r2SCAN meta-GGA predicts that ScPbO2Cl (space group I4mm) has a hole mass (harmonic mean over directions) of 1.337 m_e.
MACE-MPA-0 (machine-learned potential) predicts that Ce2O2Se (space group P-3m1) (with the lattice vectors of Ce2O2S) has a lowest optical phonon at the zone centre (negative if imaginary) of 109.3 cm⁻¹.